free-standing (101) slab of polar orthorhombic (Pca21) Hf₀.₅Zr₀.₅O₂ with 8 cation layers, polar axis c, Hf and Zr in alternate planes, 1×2 cell, with 3 × (OH⁻ added on the positive face and H⁺ added on the negative face) per 74 Å² cell
functional: r2SCAN+rVV10
remark: not checked against measurements
average bond distance in metal layer 1 counting from the positively polarised surface: 2.097 Å
average bond distance in metal layer 2 counting from the positively polarised surface: 2.177 Å
average bond distance in metal layer 3 counting from the positively polarised surface: 2.157 Å
average bond distance in metal layer 4 counting from the positively polarised surface: 2.144 Å
average bond distance in metal layer 5 counting from the positively polarised surface: 2.140 Å
average bond distance in metal layer 6 counting from the positively polarised surface: 2.136 Å